First-principles data

* Sc3Ni2Cu in P-3m1: r²SCAN bulk modulus K 110 GPa
* orthorhombic In3RhMg2 in Pmma: r²SCAN bulk modulus K 60 GPa
* hexagonal tungstic oxide in P6/mmm: r²SCAN bulk modulus K 194 GPa; vs observed: WO3 (P21/c): bulk modulus = 27 GPa
* hexagonal Al2Ni4ZrHf in P-6m2: r²SCAN bulk modulus K 165 GPa
* cubic RhCoZrHf in F-43m: r²SCAN bulk modulus K 160 GPa
* monoclinic Pd4NbMg in C2/m: r²SCAN bulk modulus K 161 GPa
* triclinic IrP2O7 in P-1: r²SCAN bulk modulus K 70 GPa
* monoclinic Al2Ga9Ag in C2/m: r²SCAN bulk modulus K 63 GPa
* monoclinic Sr2CaB2O6 in C2/m: r²SCAN bulk modulus K 99 GPa
* orthorhombic IrBaGe2 in Cmcm: r²SCAN bulk modulus K 77 GPa
* Y2Fe2Ge2C in C2/m: r²SCAN bulk modulus K 104 GPa
* monoclinic Ag4S2F3 in C2/c: r²SCAN bulk modulus K 65 GPa
* monoclinic MgZnS2O8 in P21/c: r²SCAN bulk modulus K 76 GPa
* monoclinic ZnIr2Ni8 in C2/m: r²SCAN bulk modulus K 226 GPa
* tetragonal AlTiZrHf in I-4m2: r²SCAN bulk modulus K 96 GPa
* Pd2P2O7 in C2/m: r²SCAN bulk modulus K 78 GPa
* rhombohedral Fe8TaTi3 in R3m: r²SCAN bulk modulus K 159 GPa
* orthorhombic SnLa4TeSe2 in Imma: r2SCAN+rVV10 bulk modulus K 63 GPa
* monoclinic Ba2CaB2O6 in C2/m: r²SCAN bulk modulus K 86 GPa
* monoclinic LaSiP3 in P21/c: r²SCAN bulk modulus K 63 GPa
* ZrCrAs2 in P-3m1: r²SCAN bulk modulus K 106 GPa
* Y4Ag2AuGa in R-3m: r²SCAN bulk modulus K 78 GPa
* TiTa3Nb4 in P4/mmm: r²SCAN bulk modulus K 169 GPa
* tetragonal Al5Cr2Ti in I4/mmm: r²SCAN bulk modulus K 108 GPa